Computed values

Formula, Space group, Case, Method, Remark, Result
trigonal Sn3SeTe2, P-3m1, +2.4% (0001) biaxial strain, PET-OMAD-S (machine-learned potential), -, atomic volume 29.8 Å3/atom
NaLiS2, P63/mmc, +0.75% biaxial strain in the (0001) plane, DFT (LDA), -, m_h* (harmonic average over directions) 0.669 m_0; E_strain 0.466 meV/atom; mean in-plane normal stress in the tension-positive convention 0.617 GPa
WSSe, -, isolated sheet, PBEsol+SOC, -, m_h* (harmonic average over directions) 0.382 m_0
trigonal HfSi3C4, P3m1, pressure: 3 GPa, GFN1-xTB (tight binding), -, atomic volume 12.3 Å3/atom
rhombohedral KTiSe2, R3m, -4.5% (0001) biaxial strain, DFT (r2SCAN), -, electronic density of states near the Fermi level (within about 0.2 eV) 0.338 states/eV per atom; mean Fermi speed 2.770 10⁵ m/s; spin polarization near E_F 35.35 %; max. atomic spin moment m_s 0.742 μB
rhombohedral ordered Cd0.5Zn0.5Te, R3m, -2% (0001) biaxial strain, GLLB-SC, -, m_h* (harmonic average over directions) 0.205 m_0
Na6SiWO8, P2, -0.5% biaxial strain in the (100) plane, DFT (r2SCAN), -, electron effective mass m* 3.53 m_0
tetragonal BaSnTi2O6, I4mm, -, MACE-MPA-0+D3(BJ) (machine-learned potential), doubtful: it relaxed to a cell whose proportions differ from the given one's by over 8%, polycrystalline shear modulus in the Voigt-Reuss-Hill approximation 32.28 GPa; VRH-averaged elastic modulus E 80.31 GPa; C11 237.0 GPa; C12 48.21 GPa; C13 49.47 GPa; C33 25.11 GPa